- hexagonal InMg2 (30-32) surface (space group P-62m): r2SCAN specific surface energy 0.6 J m-2
- Cr5B3 (space group I4/mcm): PBEsol G-modulus 212 GPa, modulus of elasticity 519 GPa
- B11 TiAg (space group P4/nmm): r2SCAN total magnetic moment per atom 0.0 μB per atom
- monoclinic BGeNi4 (space group P21/m): r2SCAN formation energy per atom -0.2 eV/atom